Computed values

Compound	Space group	Case	Functional	Remark	Result	experiment
TiAs	Fm-3m	-	DFT (r2SCAN)	-	near-Fermi-level density of states (DOS, window half-width ≈ 0.2 eV) 0.770 states/eV per atom; average vF 4.484 10⁵ m/s; isotropic shear modulus μ (Hill approximation) 71.21 GPa; polycrystalline Young's modulus (Hill) 179.4 GPa; elastic modulus C11 288.5 GPa; elastic modulus C12 42.08 GPa	-
PdCo	R-3m	under uniaxial strain of +2% in the [0001] direction, other dimensions fixed	DFT-PBEsol	-	near-Fermi-level density of states (DOS, window half-width ≈ 0.2 eV) 1.120 states/eV per atom; average vF 3.523 10⁵ m/s; degree of spin polarisation around EF -72.95 %; maximum site-projected spin moment 1.898 Bohr magnetons; energy relative to the unstrained structure 5.762 meV atom⁻¹; uniaxial stress σ (positive in tension) 7.207 GPa	unstrained PdCo (phase not stated): ordered moment 1.97 μB (for Co, neutron diffraction)
TaSiC₂	P6₃mc	applied [1-100]–[11-20] shear of +1.8%	DFT-PBEsol	-	near-Fermi-level density of states (DOS, window half-width ≈ 0.2 eV) 0.357 states/eV per atom; energy relative to the unstrained structure 1.636 meV atom⁻¹; τ_shear 2.388 GPa	-
PtAu	R-3m	-	DFT-PBEsol	-	near-Fermi-level density of states (DOS, window half-width ≈ 0.2 eV) 0.606 states/eV per atom; average vF 6.312 10⁵ m/s; isotropic shear modulus μ (Hill approximation) 53.54 GPa; polycrystalline Young's modulus (Hill) 149.1 GPa; elastic modulus C11 337.1 GPa; elastic modulus C12 183.1 GPa	-
Ta3Ga2	P4/mbm	-2% biaxial strain in the (110) plane	DFT-PBE	-	near-Fermi-level density of states (DOS, window half-width ≈ 0.2 eV) 0.318 states/eV per atom; energy relative to the unstrained structure 15.42 meV atom⁻¹; average in-plane normal stress (+ tensile, − compressive) -7.362 GPa	-
Ce2SbBi	R-3m	-	DFT-PBEsol	doubtful	near-Fermi-level density of states (DOS, window half-width ≈ 0.2 eV) 3.367 states/eV per atom; degree of spin polarisation around EF 88.26 %	-
Co₂PI	P-6m2	5 GPa	DFT-PBEsol	-	near-Fermi-level density of states (DOS, window half-width ≈ 0.2 eV) 0.754 states/eV per atom; average vF 3.106 10⁵ m/s	-
Ag₃Ni	Pmm2	-	DFT-PBEsol	-	near-Fermi-level density of states (DOS, window half-width ≈ 0.2 eV) 0.586 states/eV per atom	-
SnTiSe₄	P2/m	-	PBE+D3(BJ)	-	near-Fermi-level density of states (DOS, window half-width ≈ 0.2 eV) 0.295 states/eV per atom	-
Cu₅Ta₂Ti₃	P3m1	-	DFT-PBEsol	-	near-Fermi-level density of states (DOS, window half-width ≈ 0.2 eV) 0.960 states/eV per atom	-
Mo	-	4 GPa	DFT (LDA)	-	near-Fermi-level density of states (DOS, window half-width ≈ 0.2 eV) 0.618 states/eV per atom; average vF 8.155 10⁵ m/s	-
Al₃CuRu₄Nb₂	Amm2	(010) in-plane biaxial strain of +1.6%	WC	-	near-Fermi-level density of states (DOS, window half-width ≈ 0.2 eV) 0.520 states/eV per atom	-
Ni₆PtCo	Pmm2	-	DFT-PBEsol	-	near-Fermi-level density of states (DOS, window half-width ≈ 0.2 eV) 1.479 states/eV per atom; degree of spin polarisation around EF -74.78 %; maximum site-projected spin moment 1.890 Bohr magnetons	-
HfZr2Ni3Al3	Amm2	-	DFT-PBE	-	near-Fermi-level density of states (DOS, window half-width ≈ 0.2 eV) 0.506 states/eV per atom	-
alpha-MnS	-	6 GPa	DFT (LDA)	not the ground state	near-Fermi-level density of states (DOS, window half-width ≈ 0.2 eV) 0.746 states/eV per atom; average vF 5.368 10⁵ m/s; degree of spin polarisation around EF -27.43 %; maximum site-projected spin moment 3.580 Bohr magnetons	MnS (α, Fm-3m) at ambient pressure: ordered moment 5 μB (for Mn, low temperature, neutron diffraction)
Pt₃MgN₃F₃	Pm	(001) in-plane biaxial strain of -3%	DFT-PBE	-	near-Fermi-level density of states (DOS, window half-width ≈ 0.2 eV) 0.322 states/eV per atom; energy relative to the unstrained structure 28.51 meV atom⁻¹; average in-plane normal stress (+ tensile, − compressive) -10.21 GPa	-
ordered W₀.₂Mo₀.₈As₀.₆P₀.₄	Cm	(010) biaxial strain, ε∥ = +2%, ε⊥ = 0	DFT-PBE	-	near-Fermi-level density of states (DOS, window half-width ≈ 0.2 eV) 0.482 states/eV per atom; energy relative to the unstrained structure 18.36 meV atom⁻¹; average in-plane normal stress (+ tensile, − compressive) 9.193 GPa	-
CrMo₃N₄	P2/m	(001) in-plane biaxial strain of +2%	DFT-PBE	doubtful	near-Fermi-level density of states (DOS, window half-width ≈ 0.2 eV) 0.537 states/eV per atom; energy relative to the unstrained structure 15.36 meV atom⁻¹; average in-plane normal stress (+ tensile, − compressive) 12.25 GPa	-
ordered Hf₀.₅Zr₀.₅Ge	P4/mmm	-	DFT (LDA)	-	near-Fermi-level density of states (DOS, window half-width ≈ 0.2 eV) 0.232 states/eV per atom; average vF 4.227 10⁵ m/s	-
ordered Ge₀.₇₅Sn₀.₂₅	P-4m2	uniaxial strain ε = -2.4% along [110]	DFT-PBE	-	near-Fermi-level density of states (DOS, window half-width ≈ 0.2 eV) 0.064 states/eV per atom; energy relative to the unstrained structure 3.251 meV atom⁻¹; uniaxial stress σ (positive in tension) -1.525 GPa	-
CoPt2Ni	I-4m2	-	WC	-	near-Fermi-level density of states (DOS, window half-width ≈ 0.2 eV) 1.179 states/eV per atom; average vF 2.900 10⁵ m/s; degree of spin polarisation around EF -56.81 %; maximum site-projected spin moment 1.841 Bohr magnetons	-
tetragonal WSi₂	-	(100) biaxial strain, ε∥ = -2.25%, ε⊥ = 0	LDA+SOC	-	near-Fermi-level density of states (DOS, window half-width ≈ 0.2 eV) 0.087 states/eV per atom	-
Mo₃Hf₂C₅	R-3m	(0001) in-plane biaxial strain of +3%	DFT-PBEsol	-	near-Fermi-level density of states (DOS, window half-width ≈ 0.2 eV) 0.391 states/eV per atom; energy relative to the unstrained structure 23.18 meV atom⁻¹; average in-plane normal stress (+ tensile, − compressive) 9.411 GPa	-
Co₂CuTa	P4/mmm	-	DFT-PBEsol	-	near-Fermi-level density of states (DOS, window half-width ≈ 0.2 eV) 0.168 states/eV per atom; average vF 4.199 10⁵ m/s	-
MoTiHf₂C₄	C2/m	-	DFT-PBEsol	-	near-Fermi-level density of states (DOS, window half-width ≈ 0.2 eV) 0.342 states/eV per atom	-
MoTiN₂	P-6m2	-	DFT-PBE	-	near-Fermi-level density of states (DOS, window half-width ≈ 0.2 eV) 0.340 states/eV per atom; average vF 2.036 10⁵ m/s	-
In₄P₂NSb	R3m	-	DFT-PBEsol	-	near-Fermi-level density of states (DOS, window half-width ≈ 0.2 eV) 0.128 states/eV per atom	-
NbNBr	Pmn2₁	uniaxial strain ε = +0.5% along [100]	rev-vdW-DF2	-	near-Fermi-level density of states (DOS, window half-width ≈ 0.2 eV) 0.473 states/eV per atom; energy relative to the unstrained structure 0.263 meV atom⁻¹; uniaxial stress σ (positive in tension) 0.690 GPa	-
PdPtGe₂	Pmn2₁	uniaxial strain ε = -1% along [100]	DFT-PBE	-	near-Fermi-level density of states (DOS, window half-width ≈ 0.2 eV) 0.274 states/eV per atom; energy relative to the unstrained structure 0.472 meV atom⁻¹; uniaxial stress σ (positive in tension) -0.911 GPa	-
NbPBr	P-6m2	constrained to the NbPCl lattice	vdW-DF-C09	-	near-Fermi-level density of states (DOS, window half-width ≈ 0.2 eV) 0.376 states/eV per atom	-
B2 W₀.₅Mo₀.₅	Pm-3m	under uniaxial strain of -4.5% in the [111] direction, other dimensions fixed	DFT-PBEsol	-	near-Fermi-level density of states (DOS, window half-width ≈ 0.2 eV) 0.514 states/eV per atom; energy relative to the unstrained structure 53.73 meV atom⁻¹; uniaxial stress σ (positive in tension) -25.88 GPa	-
VTiO₄	I-4m2	(001) in-plane biaxial strain of +3.6%	DFT-PBE	-	near-Fermi-level density of states (DOS, window half-width ≈ 0.2 eV) 0.603 states/eV per atom; degree of spin polarisation around EF 94.92 %; maximum site-projected spin moment 0.964 Bohr magnetons; energy relative to the unstrained structure 24.46 meV atom⁻¹; average in-plane normal stress (+ tensile, − compressive) 9.734 GPa	-